Task: estimate the r2SCAN+rVV10 result for C16H20AuN4NaO4S6 (P-1).
Answer: Pugh's ductility index (B/G) 1.99, compressional wave velocity 3.24 km/s, speed of sound (transverse waves) 1.78 km/s, Debye sound velocity v<sub>D</sub> 1.98 km/s, T<sub>Debye</sub> 264 K and κ<sub>L</sub>,min 0.76 W/m·K

Q: What does r²SCAN give for Fe<sub>2</sub>Pd<sub>6</sub>Au (No. 12) (remark: metallic, and in good metals electrons carry most of the heat)?
A: The Pugh's ductility index (B/G) is 3.31, the compressional wave velocity is 4.60 km/s, the speed of sound (transverse waves) is 2.13 km/s, the Debye sound velocity v<sub>D</sub> is 2.40 km/s, the T<sub>Debye</sub> is 292 K and the κ<sub>L</sub>,min is 0.82 W/m·K.

Task: estimate the r²SCAN result for AgAu6In (Amm2) (remark: metallic, and in good metals electrons carry most of the heat).
Answer: Pugh's ductility index (B/G) 7.55, compressional wave velocity 3.11 km/s, speed of sound (transverse waves) 1.04 km/s, Debye sound velocity v<sub>D</sub> 1.19 km/s, T<sub>Debye</sub> 135 K and κ<sub>L</sub>,min 0.42 W/m·K

Q: What does r²SCAN give for Ir2TiAl (P4/mmm) (remark: metallic, and in good metals electrons carry most of the heat)?
A: The Pugh's ductility index (B/G) is 2.10, the compressional wave velocity is 5.49 km/s, the speed of sound (transverse waves) is 2.96 km/s, the Debye sound velocity v<sub>D</sub> is 3.31 km/s, the T<sub>Debye</sub> is 407 K and the κ<sub>L</sub>,min is 1.1 W/m·K.

Task: estimate the r2SCAN+U result for Ba2YCu2CoO7 (Pmmm).
Answer: Pugh's ductility index (B/G) 1.93, compressional wave velocity 5.68 km/s, speed of sound (transverse waves) 3.14 km/s, Debye sound velocity v<sub>D</sub> 3.50 km/s, T<sub>Debye</sub> 439 K and κ<sub>L</sub>,min 1.2 W/m·K

Q: What does r2SCAN+rVV10 give for RhBi<sub>4</sub> (No. 230) (remark: metallic, and in good metals electrons carry most of the heat)?
A: The Pugh's ductility index (B/G) is 3.06, the compressional wave velocity is 2.46 km/s, the speed of sound (transverse waves) is 1.17 km/s, the Debye sound velocity v<sub>D</sub> is 1.32 km/s, the T<sub>Debye</sub> is 129 K and the κ<sub>L</sub>,min is 0.29 W/m·K.

Task: estimate the r²SCAN result for Y<sub>2</sub>HfCo<sub>2</sub> (No. 71) (remark: metallic, and in good metals electrons carry most of the heat).
Answer: Pugh's ductility index (B/G) 2.35, compressional wave velocity 3.95 km/s, speed of sound (transverse waves) 2.06 km/s, Debye sound velocity v<sub>D</sub> 2.30 km/s, T<sub>Debye</sub> 251 K and κ<sub>L</sub>,min 0.60 W/m·K

Task: estimate the r2SCAN+U+rVV10 result for CoMnO<sub>4</sub> (No. 26).
Answer: Pugh's ductility index (B/G) 1.67, compressional wave velocity 5.40 km/s, speed of sound (transverse waves) 3.12 km/s, Debye sound velocity v<sub>D</sub> 3.46 km/s, T<sub>Debye</sub> 475 K and κ<sub>L</sub>,min 1.4 W/m·K

Task: estimate the r2SCAN+rVV10 result for Ta<sub>2</sub>CTe<sub>2</sub> (No. 166) (remark: metallic, and in good metals electrons carry most of the heat).
Answer: Pugh's ductility index (B/G) 1.99, compressional wave velocity 3.10 km/s, speed of sound (transverse waves) 1.70 km/s, Debye sound velocity v<sub>D</sub> 1.90 km/s, T<sub>Debye</sub> 208 K and κ<sub>L</sub>,min 0.49 W/m·K

Task: estimate the r²SCAN result for MnCo3C (Pm-3m) (remark: metallic, and in good metals electrons carry most of the heat).
Answer: Pugh's ductility index (B/G) 2.33, compressional wave velocity 6.59 km/s, speed of sound (transverse waves) 3.45 km/s, Debye sound velocity v<sub>D</sub> 3.85 km/s, T<sub>Debye</sub> 523 K and κ<sub>L</sub>,min 1.6 W/m·K

Q: What does r2SCAN+rVV10 give for Na2In2GeSe6 (Cc)?
A: The Pugh's ductility index (B/G) is 2.43, the compressional wave velocity is 2.82 km/s, the speed of sound (transverse waves) is 1.45 km/s, the Debye sound velocity v<sub>D</sub> is 1.63 km/s, the T<sub>Debye</sub> is 159 K and the κ<sub>L</sub>,min is 0.34 W/m·K.

Task: estimate the r²SCAN result for La3YIn2 (Pmc21) (remark: metallic, and in good metals electrons carry most of the heat).
Answer: Pugh's ductility index (B/G) 2.11, compressional wave velocity 3.30 km/s, speed of sound (transverse waves) 1.78 km/s, Debye sound velocity v<sub>D</sub> 1.99 km/s, T<sub>Debye</sub> 187 K and κ<sub>L</sub>,min 0.38 W/m·K

Task: estimate the r²SCAN result for Rb<sub>2</sub>BaTa<sub>2</sub>O<sub>7</sub> (No. 139).
Answer: Pugh's ductility index (B/G) 1.85, compressional wave velocity 4.87 km/s, speed of sound (transverse waves) 2.73 km/s, Debye sound velocity v<sub>D</sub> 3.04 km/s, T<sub>Debye</sub> 364 K and κ<sub>L</sub>,min 0.93 W/m·K

Task: estimate the r²SCAN result for La<sub>4</sub>Zn<sub>3</sub>O<sub>9</sub> (No. 62).
Answer: Pugh's ductility index (B/G) 2.14, compressional wave velocity 5.11 km/s, speed of sound (transverse waves) 2.74 km/s, Debye sound velocity v<sub>D</sub> 3.06 km/s, T<sub>Debye</sub> 379 K and κ<sub>L</sub>,min 1.0 W/m·K

Q: What does r2SCAN+rVV10 give for CaMgBi (No. 139) (remark: metallic, and in good metals electrons carry most of the heat)?
A: The Pugh's ductility index (B/G) is 1.48, the compressional wave velocity is 3.87 km/s, the speed of sound (transverse waves) is 2.30 km/s, the Debye sound velocity v<sub>D</sub> is 2.55 km/s, the T<sub>Debye</sub> is 251 K and the κ<sub>L</sub>,min is 0.51 W/m·K.

Task: estimate the r²SCAN result for Nb<sub>4</sub>Co<sub>5</sub>As<sub>5</sub> (No. 82).
Answer: Pugh's ductility index (B/G) 1.93, compressional wave velocity 6.08 km/s, speed of sound (transverse waves) 3.36 km/s, Debye sound velocity v<sub>D</sub> 3.75 km/s, T<sub>Debye</sub> 444 K and κ<sub>L</sub>,min 1.1 W/m·K

Q: What does r²SCAN give for Ag<sub>2</sub>PdP<sub>2</sub>O<sub>7</sub> (No. 15)?
A: The Pugh's ductility index (B/G) is 5.57, the compressional wave velocity is 4.01 km/s, the speed of sound (transverse waves) is 1.53 km/s, the Debye sound velocity v<sub>D</sub> is 1.73 km/s, the T<sub>Debye</sub> is 215 K and the κ<sub>L</sub>,min is 0.68 W/m·K.

Task: estimate the r2SCAN+U result for Ca3MgMnO6 (R-3c).
Answer: Pugh's ductility index (B/G) 1.60, compressional wave velocity 7.94 km/s, speed of sound (transverse waves) 4.63 km/s, Debye sound velocity v<sub>D</sub> 5.14 km/s, T<sub>Debye</sub> 678 K and κ<sub>L</sub>,min 1.9 W/m·K

Q: What does r²SCAN give for RbGaPH (P3m1)?
A: The Pugh's ductility index (B/G) is 1.52, the compressional wave velocity is 4.54 km/s, the speed of sound (transverse waves) is 2.69 km/s, the Debye sound velocity v<sub>D</sub> is 2.98 km/s, the T<sub>Debye</sub> is 320 K and the κ<sub>L</sub>,min is 0.72 W/m·K.

Task: estimate the r²SCAN result for NbPt3 (Pmmn) (remark: metallic, and in good metals electrons carry most of the heat).
Answer: Pugh's ductility index (B/G) 3.00, compressional wave velocity 4.67 km/s, speed of sound (transverse waves) 2.24 km/s, Debye sound velocity v<sub>D</sub> 2.52 km/s, T<sub>Debye</sub> 300 K and κ<sub>L</sub>,min 0.81 W/m·K

Q: What does r²SCAN give for YTiTaO<sub>6</sub> (No. 14)?
A: The Pugh's ductility index (B/G) is 2.05, the compressional wave velocity is 6.56 km/s, the speed of sound (transverse waves) is 3.57 km/s, the Debye sound velocity v<sub>D</sub> is 3.98 km/s, the T<sub>Debye</sub> is 522 K and the κ<sub>L</sub>,min is 1.5 W/m·K.

Q: What does r²SCAN give for Hf4Fe3Ru (P4/mmm) (remark: metallic, and in good metals electrons carry most of the heat)?
A: The Pugh's ductility index (B/G) is 1.88, the compressional wave velocity is 4.74 km/s, the speed of sound (transverse waves) is 2.65 km/s, the Debye sound velocity v<sub>D</sub> is 2.95 km/s, the T<sub>Debye</sub> is 349 K and the κ<sub>L</sub>,min is 0.89 W/m·K.

Q: What does r2SCAN+U+rVV10 give for C<sub>4</sub>H<sub>16</sub>Mn<sub>2</sub>N<sub>2</sub>O<sub>14</sub>P<sub>2</sub> (No. 14)?
A: The Pugh's ductility index (B/G) is 2.14, the compressional wave velocity is 5.05 km/s, the speed of sound (transverse waves) is 2.71 km/s, the Debye sound velocity v<sub>D</sub> is 3.03 km/s, the T<sub>Debye</sub> is 436 K and the κ<sub>L</sub>,min is 1.4 W/m·K.

Task: estimate the r²SCAN result for Sc<sub>3</sub>MnB<sub>7</sub> (No. 63) (remark: metallic, and in good metals electrons carry most of the heat).
Answer: Pugh's ductility index (B/G) 1.02, compressional wave velocity 10.5 km/s, speed of sound (transverse waves) 6.86 km/s, Debye sound velocity v<sub>D</sub> 7.52 km/s, T<sub>Debye</sub> 1046 K and κ<sub>L</sub>,min 2.9 W/m·K